Simulation summary

compound & space group & system & functional & remark & result \\
\hline
SnSiO4 & Cmmm, no. 65 & - & AM05 & - & directional harmonic mean hole mass ⟨1/mh*⟩⁻¹ 1.413 m₀ \\
V3CP & Cmcm, no. 63 & - & r2SCAN & - & a-axis length 3.111 Å; cell length b 9.626 Å; unit-cell edge length c 7.485 Å; density 5.801 g/cm³; avg. NN distance rNN 2.085 Å; d_min(V–first shell) 1.970 Å \\
Sc3Au2Zn2Sn2 & Cm & - & PBEsol & - & min. optical phonon freq. at Γ (imag. as negative) 52.58 cm⁻¹ \\
ZrSnPt3Se10 & P3m1 & +1.6% biaxial strain in the (0001) plane & GFN1-xTB (tight binding) & doubtful: it relaxed to a cell whose proportions differ from the given one's by over 8% & cell volume per atom 20.3 Å³/atom \\
Ir3Fe3Pd & Cmcm, no. 63 & external pressure of 9 GPa & SCAN & - & density of states within about 0.4 eV of the Fermi energy 0.852 states/eV per atom; highest spin magnetic moment among all atomic sites 3.044 Bohr magnetons \\
Cu4Si & I4/m, no. 87 & under uniaxial strain of -0.5% in the [110] direction & PBEsol & - & cell volume per atom 11.5 Å³/atom \\
elpasolite Cs2LiLaI6 & - & - & PBEsol & - & computed lowest direct bandgap 3.107 eV \\
Zr2CrWTa4C8 & P-1, no. 2 & - & OFR2 & - & magnetic moment per atom 0.12 μB per atom \\